Simulation summary

tetragonal BBN (I4/mmm)
functional: r2SCAN
number of 4d electrons per niobium atom in filled states: 2.5
barycentre of the filled part of the Nb 4d band referenced to the valence band edge E_v: -3.83 eV
number of 2p electrons per oxygen atom in filled states: 5.0
barycentre of the filled part of the O 2p band referenced to the valence band edge E_v: -2.52 eV